First-principles data

compound  symmetry  system  theory  remark  result
Ni2GaO4  Fd-3m  (311) facet  r2SCAN  -  surface energy per unit area 1.5 J m⁻²
Sc6IrO12  R-3  (0001) facet, atoms: as cut  r2SCAN+rVV10  -  IE (semilocal DFT) 6.41 eV; semi-local DFT electron affinity (EA) 5.56 eV
BiNb3Te3  P6_3/m  -  r2SCAN+rVV10  -  volume per atom 26 Å3/atom
Cs5P2I2  Cmce  -  r2SCAN+rVV10  -  heat of formation -1.1 eV/atom
Ca3TeO6  R-3  (11-20) facet  r2SCAN  on (11−20), next to Ca and O  dissociative adsorption barrier of gas-phase H2 (r2SCAN) 0.019 eV; r2SCAN E_act for H2_ads dissociation 0.21 eV; r2SCAN transition-state energy for H2 dissociation 0.02 eV; final-state energy for H2 dissociation onto adjacent sites (r2SCAN) -0.40 eV
Ag2ZnSnSe3S  Cm  -  r2SCAN+rVV10  -  shear modulus 15 GPa; E 41 GPa
ErAlF6  Fm-3m  -  r2SCAN+rVV10  -  bulk modulus 109 GPa
SiAs4Se8  F-43m  -  HSE06  -  calculated direct gap Eg^dir 1.75 eV; calculated band gap with SOC 0.98 eV